Calculated properties

Calculations on trigonal GeHfCSn (P3m1) with LAK yield a calculated band gap of 0.00 eV. With PBE+U, we obtain for monoclinic NbEu₂Li₃C₄ (C2/c) a largest spin moment on one atom of 6.690 μB.